Computed values

Sr2Br3Cl (space group C2/m) was studied in r2SCAN with spin–orbit coupling, where its r2SCAN gap with SOC equals 5.13 eV. In7S10 (space group R32, rhombohedral) was studied in r2SCAN with spin–orbit coupling, where its r2SCAN gap with SOC equals 2.09 eV. LiN3O4·2H2O (space group C2/c, monoclinic) was studied in r2SCAN with spin–orbit coupling, where its r2SCAN gap with SOC equals 3.63 eV. SrBr2·2H2O (space group C2/c, monoclinic) was studied in r2SCAN with spin–orbit coupling, where its r2SCAN gap with SOC equals 4.76 eV.